DFT (r2SCAN) gives Sr5NiCu4 (Cmcm) a bulk modulus B of 28 GPa.
DFT (r2SCAN) predicts that monoclinic KAgMgSnO4 (P2_1/m, No. 11) has a ΔEf of -1.82 eV per atom.
DFT (r2SCAN) gives monoclinic CsTi2W5Si14N28 (Pm, No. 6) a ρ_calc of 4.84 g/cc, an E_compound − E_competing phases of 34 meV/atom, a cohesion energy of 6.14 eV per atom and a density of states at the Fermi energy of 0.11 per eV per atom.
DFT (r2SCAN) gives orthorhombic PdTeO4 (Cmmm, No. 65) a volume per atom of 12.0 A^3/atom.
hybrid DFT (HSE06) gives monoclinic RaCu2ThS4 (Cm, No. 8) a theoretical smallest direct gap of 2.48 eV and a theoretical SOC-corrected band gap of 2.32 eV.
DFT (r2SCAN) predicts that Y2AlGeSi (Imm2) has a ρ_calc of 4.86 g/cc, an E_compound − E_competing phases of 6 meV/atom, a cohesion energy of 4.87 eV per atom and a density of states at the Fermi energy of 0.50 per eV per atom.
DFT (r2SCAN) gives the (11-23) surface of Sc2Fe3Co (R-3m) a work function of 3.69 eV.
r2SCAN+rVV10 predicts that orthorhombic Rb2MgP2S6 (Pnnm, No. 58) has a net spin moment of 0.00 μ_B/atom.
DFT (r2SCAN) gives hexagonal W2Co3Ru3 (P-6m2, No. 187) a net spin moment of 0.00 μ_B/atom.
DFT (r2SCAN) gives normal spinel magnesium indium oxide a bulk modulus B of 148 GPa.
DFT (PBEsol) gives a (111)-oriented surface of cubic Ni7Si (Fm-3m, No. 225) a surface energy of 2.20 J m⁻².
r2SCAN+rVV10 predicts that a (101)-oriented surface of orthorhombic actinium(III) oxide (Pnma, No. 62) has an ionization potential (IP) of 4.82 eV.
hybrid DFT (HSE06) gives monoclinic NaAgAl2O4 (Pc, No. 7) a theoretical smallest direct gap of 3.81 eV.
r2SCANh predicts that triclinic AgPbCu15Zn7Sn8S32 (P1, No. 1) has a volume per atom of 20.4 A^3/atom.
DFT (r2SCAN) gives triclinic Ni5Pt3O12 (P1, No. 1) a ΔEf of -0.87 eV per atom.
DFT (r2SCAN) gives rhombohedral TbY3Al8 (R3m, No. 160) a volume per atom of 20.2 A^3/atom.
DFT (r2SCAN) gives a (10-10)-oriented surface of hexagonal BaNiCu4 (P-6m2, No. 187) (without spin polarization) a surface energy of 0.98 J m⁻².
DFT (r2SCAN) predicts that CsRbSc6Hf8N16 (P2/m) has a ΔEf of -1.89 eV per atom.
DFT-LDA predicts that rhombohedral Ga7Ge9Te8 (R3m, No. 160) has a shear elastic modulus of 22 GPa and an elastic modulus of 54 GPa.
r2SCAN+U, scaled to measurement gives tetragonal calcium tetrafluoroborate (P4/nnc, No. 126) a photoluminescence (PL) emission energy of divalent manganese from r2SCAN with a Hubbard U correction of 2.74 eV.
DFT (r2SCAN) gives cubic PtZnSn (F-43m, No. 216) a shear elastic modulus of 26 GPa and an elastic modulus of 72 GPa.
DFT (r2SCAN) gives Be4WN4 (R3m) a ρ_calc of 6.60 g/cc, an E_compound − E_competing phases of 21 meV/atom and a cohesion energy of 5.75 eV per atom.
DFT (r2SCAN) predicts that orthorhombic Sc4SiS2 (Cmcm, No. 63) has a bulk modulus B of 95 GPa.
r2SCAN+U gives triclinic Ba4Fe3Cr(SO4)8 (P1, No. 1) a bulk modulus B of 46 GPa.
DFT (r2SCAN) gives orthorhombic Zr5Ga4Si (Cmcm, No. 63) (element: Si) a γ (most stable face and termination) of 1.52 J m⁻², a Φ (lowest-energy face, lowest-energy termination) of 3.13 eV and a silicon share of the lowest-energy facet viewed down the surface normal of 3 %.
derived from HSE06, and from the study of self-trapping (r2SCAN+rVV10, with the carrier's self-interaction removed), with any spin-orbit correction predicts that monoclinic BiTeOF7 (P2_1, No. 4) has a theoretical self-trapped electron level above the VBM (any SOC correction included in the gap) of 0.94 eV.
DFT (r2SCAN) gives Zr4O2N3 (P63/mmc) a ΔEf of -2.35 eV per atom.
r2SCAN+rVV10 gives orthorhombic La4AlN5 (Cmc2_1, No. 36) a volume per atom of 17.2 A^3/atom.
the study of adsorption in HSE06+D4 (starting from r2SCAN's structures) gives the (001) surface of Zr2Si2AsTe (P4mm) a hydrogen adsorption energy E_ads at the HSE06-D4 level of -0.56 eV.
DFT (r2SCAN) predicts that a (100)-oriented surface of orthorhombic Sr5CuIn2 (Ima2, No. 46) has an adsorption energy of the undissociated NH3 molecule with the r²SCAN meta-GGA of -0.73 eV.
DFT (PBEsol) gives trigonal Ni2Ga2Al (P-3m1, No. 164) a volume per atom of 13.4 A^3/atom.
DFT (r2SCAN) predicts that Cu7NiO4 (R-3m) has a net spin moment of 0.08 μ_B/atom.